H2SO5 (Pbca) by r2SCAN+rVV10 -> average Bader volume per H atom 1.4 Å^3, average Bader volume per S atom 3.9 Å^3, average Bader volume per O atom 15.0 Å^3
MnFeSi2O6 (C2/c) by r2SCAN+U -> average Bader volume per Mn atom 9.8 Å^3, average Bader volume per Fe atom 11.5 Å^3, average Bader volume per Si atom 2.8 Å^3, average Bader volume per O atom 14.7 Å^3
BaSi6 (Cmcm) by r2SCAN -> average Bader volume per Ba atom 24.2 Å^3, average Bader volume per Si atom 19.4 Å^3
CaPdIn6 (P4/mmm) by r2SCAN -> average Bader volume per Ca atom 17.3 Å^3, average Bader volume per Pd atom 22.0 Å^3, average Bader volume per In atom 27.2 Å^3
SrMgIn2 (Pnma) by r2SCAN -> average Bader volume per Sr atom 21.4 Å^3, average Bader volume per Mg atom 11.2 Å^3, average Bader volume per In atom 39.5 Å^3
Y3HfAl8 (P3m1) by r2SCAN -> average Bader volume per Y atom 16.6 Å^3, average Bader volume per Hf atom 19.6 Å^3, average Bader volume per Al atom 20.4 Å^3
Ba6Ru2ON6 (R-3) by r2SCAN -> average Bader volume per Ba atom 26.4 Å^3, average Bader volume per Ru atom 21.3 Å^3, average Bader volume per O atom 15.3 Å^3, average Bader volume per N atom 17.2 Å^3
HfNb3 (Immm) by r2SCAN -> average Bader volume per Hf atom 17.0 Å^3, average Bader volume per Nb atom 19.6 Å^3
C18H14BrNO2 (P-1) by r2SCAN+rVV10 -> average Bader volume per C atom 10.2 Å^3, average Bader volume per H atom 6.6 Å^3, average Bader volume per O atom 13.9 Å^3, average Bader volume per N atom 16.4 Å^3, average Bader volume per Br atom 36.4 Å^3
C14H8N2O2 (P21/c) by r2SCAN+rVV10 -> average Bader volume per C atom 9.8 Å^3, average Bader volume per H atom 6.5 Å^3, average Bader volume per O atom 14.5 Å^3, average Bader volume per N atom 16.5 Å^3
CaNiGe2Si (I4mm) by r2SCAN -> average Bader volume per Ca atom 13.3 Å^3, average Bader volume per Ni atom 15.6 Å^3, average Bader volume per Ge atom 19.2 Å^3, average Bader volume per Si atom 19.4 Å^3
Zr2TiPt4Sb4 (I-42m) by r2SCAN -> average Bader volume per Zr atom 14.2 Å^3, average Bader volume per Ti atom 10.8 Å^3, average Bader volume per Pt atom 26.2 Å^3, average Bader volume per Sb atom 26.1 Å^3
Rb4CoBr6 (Cc) by r2SCAN+U+rVV10 -> average Bader volume per Rb atom 29.3 Å^3, average Bader volume per Co atom 14.2 Å^3, average Bader volume per Br atom 44.5 Å^3
C10H6O4 (Fdd2) by r2SCAN+rVV10 -> average Bader volume per C atom 9.6 Å^3, average Bader volume per H atom 5.9 Å^3, average Bader volume per O atom 15.7 Å^3
Sr3InP3 (Cmce) by r2SCAN+rVV10 -> average Bader volume per Sr atom 20.7 Å^3, average Bader volume per In atom 19.1 Å^3, average Bader volume per P atom 39.0 Å^3
K2BeS2 (Ibam) by r2SCAN -> average Bader volume per K atom 21.5 Å^3, average Bader volume per Be atom 2.1 Å^3, average Bader volume per S atom 36.2 Å^3